DFT results

crystal, system, method, remark, result
Zn2SnO4 (P4122) with Ta on 6.25% of the Sn sites (7.7×10²⁰ cm⁻³), "periodic array of neutral dopants, at the undoped r2SCAN lattice, no spin-orbit coupling", LAK on r2SCAN geometries, not checked against measurements, number of free electrons per dopant atom 1
α-Ga₂O₃ (R-3c) with 1.04 at.% of the O sublattice occupied by F (6.5×10^20 cm^-3), "periodic dopants in the neutral charge state, lattice vectors of the r2SCAN-relaxed undoped host, spin-orbit effects omitted", r2SCAN, not checked against measurements, number of free electrons per dopant atom 1
P63mc phase of ZnO incorporating 1.2×10²¹ As atoms per cm³ in place of 2.78% of its Zn atoms, "supercell with periodic neutral dopants, lattice constants from r2SCAN for the undoped host, m site, no spin-orbit", r2SCAN, "not checked against measurements; another form is close in energy, and other methods may prefer it; one dopant per cell can't show mixed charge states", number of free electrons per dopant atom 1
BAs (space group F-43m) doped with S to 1.1×10²¹ cm⁻³ (3.12% substitution of As), "periodic dopants in the neutral charge state, lattice vectors of the r2SCAN-relaxed undoped host, spin-orbit effects omitted", TASK on r2SCAN geometries, not checked against measurements, number of free electrons per dopant atom 1
"wz-CdS (P6_3mc) with 2.78% Cl substitution on the S sublattice, 5.5×10²⁰ cm⁻³", "regular array of uncharged dopant atoms, r2SCAN+rVV10-optimized cell of the undoped host, spin-orbit effects omitted", TASK on r2SCAN geometries, not checked against measurements, number of free electrons per dopant atom 1
P63mc phase of InN incorporating 2.0×10²¹ Te atoms per cm³ in place of 6.25% of its N atoms, "periodic dopants in the neutral charge state, lattice vectors of the r2SCAN-relaxed undoped host, spin-orbit effects omitted", LAK on r2SCAN geometries, not checked against measurements, number of free electrons per dopant atom 1
InN (P63mc) with O on 2.78% of the N sites (8.9×10²⁰ cm⁻³), "periodic array of neutral dopants, at the undoped r2SCAN lattice, no spin-orbit coupling", LAK on r2SCAN geometries, not checked against measurements, number of free electrons per dopant atom 1
crystalline InGaZnO₄ (R3m) containing 4.9×10²⁰ cm⁻³ of substitutional Ti on 4% of the In positions, "crystal with separate Ga and Zn layers, neutral dopants in a periodic supercell, undoped r2SCAN lattice parameters, without SOC", r2SCAN, not checked against measurements; one dopant per cell can't show mixed charge states, number of free electrons per dopant atom 1
Zn₂SnO₄ (P₄₁₂₂) with 6.25% F substitution for O (3.1×10²¹ cm⁻³), "ordered neutral dopants, site coordinated by 3 Zn + 1 Sn, undoped-host r2SCAN lattice, point symmetry 1, no SOC", HSE06 on r2SCAN geometries, "not checked against measurements; another form is close in energy, and other methods may prefer it", number of free electrons per dopant atom 1
2H-phase MoTe₂ (P63/mmc) with 2.08% I-for-Te substitution (dopant concentration 5.4×10²⁰ cm⁻³), "layered bulk, neutral dopants in a periodic supercell, undoped r2SCAN+rVV10 lattice parameters, without SOC", r2SCAN on r2SCAN+rVV10 geometries, not checked against measurements, number of free electrons per dopant atom 1
"chlorine-doped cubic ZnS (space group F-43m), 6.25% S-site substitution, 1.6×10²¹ cm⁻³", "periodic dopants in the neutral charge state, lattice vectors of the r2SCAN-relaxed undoped host, spin-orbit effects omitted", HSE06 on r2SCAN geometries, not checked against measurements, number of free electrons per dopant atom 1; calculated undoped host band gap 3.355 eV
MgZnO2 (Pmc21) with F on 6.25% of the O sites (2.6×10²¹ cm⁻³), "ordered alloy, periodic array of neutral dopants, site beside 2 Mg and 2 Zn, at the undoped r2SCAN lattice, site symmetry m, no spin-orbit coupling", LAK on r2SCAN geometries, "not checked against measurements; another form is close in energy, and other methods may prefer it", number of free electrons per dopant atom 1
ZnSe (space group F-43m) doped with 3.4×10²⁰ cm⁻³ I occupying 1.56% of the Se sublattice, "periodic dopants in the neutral charge state, lattice vectors of the r2SCAN-relaxed undoped host, spin-orbit effects omitted", LAK on r2SCAN geometries, not checked against measurements, number of free electrons per dopant atom 1